Calculations on Ra2InO3Cl (space group P4/nmm, tetragonal) with r2SCAN meta-GGA yield a shear modulus of 32.0 GPa, an E of 82.9 GPa, a Poisson's ratio (μ) of 0.29, a ρ_calc of 7.52 g/cm³, a modulus of hydrostatic compression of 65.0 GPa and a universal anisotropy factor A_U of 0.70.
With r2SCAN+rVV10, we obtain for Li2Y2PaSe6 (space group C2/m, monoclinic) a magnitude of the spin contribution to the protactinium magnetic moment in the presence of SOC of 0.87 Bohr magnetons and a net μ_spin (SOC) of 0.93 μB per formula unit.
Calculations on Cs2KAg2Br7 (space group I4/mmm, tetragonal) with r2SCAN+rVV10 yield a V/N of 33.2 Å^3/atom.
With HSE06 hybrid DFT, we obtain for ThPb (space group I41/amd, tetragonal) a computed band-gap energy of 0.00 eV.